Computed values

With r2SCAN+rVV10, we obtain for C22H14Br2N2 (Pnc2) an electron effective mass along the a axis of 4.8 m_e.